DFT results

| crystal | case | functional | remark | result |
|---|---|---|---|---|
| Ga-Zn-O in the amorphous phase (Ga:Zn at. ratio 1:1) | O atom (bonded to 2 Ga and 2 Zn; to 2 Ga and 1 Zn without the defect; 2.77 Å from the defect) at an O vacancy holding one H (charge -1; as H on metal; the missing O was bonded to 2 Ga and 1 Zn; nearest metals Ga at 1.2 Å, Ga at 1.7 Å, Zn at 2.7 Å, Ga at 3.5 Å and Zn at 3.6 Å) | LAK on r²SCAN geometries | such values missed their lab check; a learned potential made the glass; metals trap two of the electrons | quadrupole coupling C_Q of ¹⁷O 3.39 MHz |
| α-cristobalite SiO2(101) with 4.9 single silanols per nm² | C atom (in C6H17HfN2S; bonded to 3 H and N; one of 2 alike) of the adsorbed product of the step O-Hf(NEtMe)3* + H2S → O-Hf(NEtMe)2(SH)* + HNEtMe (earlier: Hf(NEtMe)4 binds at O-H and loses NEtMe as HNEtMe), coverage 0.61 per nm² | r²SCAN ΔSCF on r²SCAN+rVV10 geometries | its lab check passed, but had no case like this; the product may have lower forms | core-level C 1s binding energy (from the vacuum level of the adsorbate-free surface, calibrated to one measured line) 290.60 eV |
| boundary diffusion of the substitutional-P/Al-site-vacancy pair along the Σ3 (112) symmetric tilt boundary with [1-10] tilt axis in CsCl-type RhAl | - | RPBE | not checked against measurements | segregation energy from the same defect in bulk RhAl (negative if bound) -0.34 eV |
| amorphous In-Ga-Zn oxide (In:Ga:Zn = 4:1:1) | H atom (neighbours In at 1.82 Å (which has 4 O), In at 1.82 Å (2 O); nearest O at 2.45 and 2.66 Å) at an O vacancy holding one H (charge -1; as H on metal; the missing O was bonded to 3 In; nearest metals In at 1.4 Å, In at 2.2 Å, In at 2.6 Å, In at 3.6 Å and Ga at 3.8 Å) | HSE06 on r²SCAN geometries | such values missed their lab check, which had only other elements; a learned potential made the glass; metals trap two of the electrons, and in HSE06 such forms are almost never as stable as charge +1; includes a lasting rearrangement of the glass | quadrupole coupling C_Q of ²H 0.083 MHz; field-gradient asymmetry η 0.17 |